Calculated properties

TASK gives a C vacancy near the interface of SiO2 on the polar faces of 4H-SiC (model 3) (3.8 Å into the 4H-SiC from interface 1, the Si face, (0001), of 4H-SiC against SiO2, at a site bonded to 4 Si) (remark: one site in one model; shallow levels aren't counted) a stable charge with the Fermi level at the VBM of 4H-SiC of 2 e and a stable charge with the Fermi level at the CBM of 4H-SiC of -2 e.